First-principles data

1. MoLiO3 [Pnma]: DFT (PBEsol) magnetization M 0.00 Bohr magnetons per atom
2. Pt2Ba [Fd-3m]: DFT (PBE) magnetization M 0.00 Bohr magnetons per atom
3. PdAgZn2 [Fm-3m]: DFT (r2SCAN) magnetization M 0.00 Bohr magnetons per atom
4. BeSrSi [P-6m2]: r²SCAN+rVV10 magnetization M 0.00 Bohr magnetons per atom
5. NH3F [R-3m]: rev-vdW-DF2 magnetization M 0.00 Bohr magnetons per atom
6. HfMo3N4 [P-3m1]: DFT (PBE) magnetization M 0.00 Bohr magnetons per atom
7. AgI3 [P-6m2]: DFT (r2SCAN) magnetization M 0.00 Bohr magnetons per atom
8. Zr2MgS4 [P2/m]: DFT (PBEsol) magnetization M 0.00 Bohr magnetons per atom
9. PbFCl-type SrIF: rev-vdW-DF2 magnetization M 0.00 Bohr magnetons per atom
10. ZnIr3Mg2 [P63/mmc]: DFT (PBEsol) magnetization M 0.00 Bohr magnetons per atom
11. Ruddlesden–Popper Nb2SrLi2O7 [I4/mmm]: DFT (r2SCAN) magnetization M 0.00 Bohr magnetons per atom
12. La4Ge3 [I-43d]: hybrid DFT (HSE06) magnetization M 0.00 Bohr magnetons per atom
13. ZnCd2Ge3O9 [P-3]: DFT (r2SCAN) magnetization M 0.00 Bohr magnetons per atom
14. SnCd3Rb2As4 [Cm]: r²SCAN+rVV10 magnetization M 0.00 Bohr magnetons per atom
15. AlCrTe2 [I-42d]: r²SCAN+rVV10 magnetization M 0.00 Bohr magnetons per atom
16. MoAgLi3O5 [Cc]: r²SCAN+rVV10 magnetization M 0.00 Bohr magnetons per atom